DFT results

According to LDA, Sr2Ag4Si3 in I-4m2 (remark: doubtful) has a DOS within ~0.2 eV of EF of 0.313 states/eV per atom.

At the GGA-PBEsol level, rutile RuO2 (-2% biaxial strain parallel to (001)) shows a DOS within ~0.2 eV of EF of 0.556 states/eV per atom, an E(ε) − E(0) of 11.97 meV per atom and an average of the two in-plane principal stresses (tension taken as positive) of -9.319 GPa.

According to vdW-DF-cx, orthorhombic MgAgCd2Te4 in Ama2 (lattice fixed to that of MgAgZn2Te4) has a DOS within ~0.4 eV of EF of 0.410 states/eV per atom.

According to r²SCAN, monoclinic Co3Ag2Cu in C2/m (lattice fixed to that of Co3Pt2Cu) has a DOS within ~0.2 eV of EF of 0.596 states/eV per atom, a spin polarisation of the electronic states near the Fermi level of -59.47 % and a highest spin moment of any atom of 1.893 μB.

At the GGA-PBEsol level, tetragonal CsNaLiNiO2 in I-4m2 shows a lowest zone-center optical phonon frequency (negative if imaginary) of -164.5 cm-1.

At the PET-OMat-S (machine-learned potential) level, tetragonal PtS in P42/mmc shows a heat of formation of -0.4 eV/atom. Experimentally, PtS (P42/mmc) has a formation enthalpy of -82.4 kJ/mol, or -0.427 eV/atom (cooperite, 298.15 K).

At the PBE0 level, SnGa4S7 in Pc (+2% biaxial strain in the (001) plane) shows a calculated band gap of 3.7 eV. As measured, unstrained SnGa4S7 (monoclinic, Pc) has a band gap of 3.1 eV.

At the SevenNet-0 (machine-learned potential) level, tetragonal BeMg3Te4 in P-4m2 shows a lowest zone-center optical phonon frequency (negative if imaginary) of 45.39 cm-1.

According to GGA-PBEsol, tetragonal Sc2FeZn4Ge2 in I4/mmm (remark: without LO-TO splitting) has a highest-frequency Γ mode without LO–TO splitting of 275 cm-1.

At the GFN1-xTB (tight binding) level, trigonal Pb6SSe4Te in P3m1 (+1.2% biaxial strain parallel to (0001)) shows a mean atomic volume of 26 Å³ per atom.

At the r²SCAN level, trigonal GeZnSi2O6 in P3m1 shows a heat of formation of -1.7 eV/atom.

At the r²SCAN level, orthorhombic SnTe3 in Cmcm (remark: doubtful: it includes the strain energy of another functional's geometry) shows a heat of formation of -0.1 eV/atom.

At the LDA (VWN) level, orthorhombic Sc2Pt3Pd3 in Pmmm shows a DOS within ~0.2 eV of EF of 0.819 states/eV per atom.

According to HSE06, HgV2O6 in Amm2 has a crystallographic density Dx of 4.126 g/cm3, a mean nearest-neighbour distance of 1.776 Å, a unit-cell edge length a of 5.182 Å, a lattice parameter b of 6.010 Å, a lattice parameter c of 10.30 Å and a ⟨dNN⟩ (Hg site, 5-fold coordination) of 2.301 Å.

At the rVV10 level, monoclinic MnGeSe4 in C2/m (↑↓↑↓ spin stacking of (010) planes) shows a net spin moment of 0.0 Bohr magnetons per atom.

At the GGA-PBEsol level, monoclinic In6NSb2PAs2 in Cm shows a DOS within ~0.4 eV of EF of 0.152 states/eV per atom.

At the GGA-PBEsol level, MnAu3Cd in P21/m shows a heat of formation of -0.1 eV/atom.

At the GGA-PBEsol level, orthorhombic ZrNiSi3 in Cmmm shows a θD^el of 577.7 K.

According to r²SCAN, monoclinic Sc5HfN6 in C2/m (uniaxially strained by -1% along [100]) has a mean atomic volume of 11 Å³ per atom.

According to GGA-PBEsol, orthorhombic ordered Mn2FeIn0.5Ga0.5 in Pmmm has a lowest zone-center optical phonon frequency (negative if imaginary) of 110.2 cm-1.

At the r²SCAN level, orthorhombic BaYAgSe3 in Cmcm (+1% biaxial strain parallel to (001)) shows a maximum first-shell bond length around silver of 2.657 Å and a lattice strain perpendicular to the (001) planes of -0.555 %.

At the vdW-DF-C09 level, inverse Heusler Ti2FeGa (uniaxially strained by -1.2% along [111]) shows a DOS within ~0.2 eV of EF of 1.647 states/eV per atom and an average Fermi velocity of 1.499 10⁵ m/s.

At the HSE06+D3(BJ) level, triclinic C14H16N2Se6 in P-1 (under 4 GPa) shows a calculated band gap of 1.3 eV.

According to r²SCAN, TaFe4Cd in F-43m has an elastic stiffness c44 of 105.2 GPa, a highest spin moment of any atom of 2.434 μB, a Poisson's ratio (Hill) of 0.229, a speed of sound (longitudinal, polycrystalline) of 4.897 km s⁻¹, an aggregate shear-wave velocity VS of 2.905 km s⁻¹ and a θD^el of 400.9 K.